| Crystal | System | Method | Remark | Result |
|---|---|---|---|---|
| 2H-WSe2:O (P63/mmc, 6.25% Se-site substitution, [O] = 2.0×10²¹ cm⁻³) | periodically doped bulk layered solid, neutral dopants, cell held at the pristine r2SCAN+rVV10 size and shape, no spin-orbit interaction | TASK on r2SCAN+rVV10 geometries | not checked against measurements | K→H conduction valley energy at fraction 0.25 relative to the conduction band edge (undoped host) 0.097 eV; change in the conduction valley energy at 0.25 of the K→H path relative to the band edge due to doping -0.262 eV; depth of the valence valley at K below the valence band edge in the undoped host 0.222 eV; change upon doping in how far the K valence valley lies below the VBM 0.235 eV |
| 2H-WS2 (P63/mmc) substitutionally doped with iodine to 3.7×10²⁰ cm⁻³ (1% of the sulfur sites) | periodically doped bulk layered solid, neutral dopants, cell held at the pristine r2SCAN+rVV10 size and shape, no spin-orbit interaction | LAK on r2SCAN+rVV10 geometries | not checked against measurements; its carriers are neither clearly free nor bound | K→H conduction valley energy at fraction 0.25 relative to the conduction band edge (undoped host) 0.163 eV |
| 2H-MoSe2 (P63/mmc) substitutionally doped with bromine to 3.2×10²⁰ cm⁻³ (1% of the selenium sites) | periodically doped bulk layered solid, neutral dopants, cell held at the pristine r2SCAN+rVV10 size and shape, no spin-orbit interaction | TASK on r2SCAN+rVV10 geometries | not checked against measurements; its carriers are neither clearly free nor bound | K→H conduction valley energy at fraction 0.25 relative to the conduction band edge (undoped host) 0.032 eV; depth of the valence valley at K below the valence band edge in the undoped host 0.330 eV; change upon doping in how far the K valence valley lies below the VBM -0.007 eV |
| 2H-WSe2 (P63/mmc) substitutionally doped with chlorine to 5.0×10²⁰ cm⁻³ (1.56% of the selenium sites) | periodically doped bulk layered solid, neutral dopants, cell held at the pristine r2SCAN+rVV10 size and shape, no spin-orbit interaction | LAK on r2SCAN+rVV10 geometries | not checked against measurements | K→H conduction valley energy at fraction 0.25 relative to the conduction band edge (undoped host) 0.263 eV; change in the conduction valley energy at 0.25 of the K→H path relative to the band edge due to doping 0.048 eV; depth of the valence valley at K below the valence band edge in the undoped host 0.223 eV; change upon doping in how far the K valence valley lies below the VBM -0.006 eV |